Calculated properties

optB88-vdW run on ScPt3Ge in P4mm, on the lattice of YPt3Ge finished: DOS near EF (about ±0.2 eV) = 0.385 states/eV per atom
PET-OMat-S (machine-learned potential) run on Ti5CoSi2 in P-4m2 finished: wavenumber of the lowest-lying optical phonon at the Brillouin zone centre (negative if imaginary) = 111.8 cm⁻¹